Calculated properties

Crystal	Space group	Theory	Remark	Energy of mixing from InSc3O6 and InAl3O6 in the Cm structure [meV/atom]
InScAl₂O₆	Cm, monoclinic	LDA	doubtful: it includes the strain energy of another functional's geometry	-23.82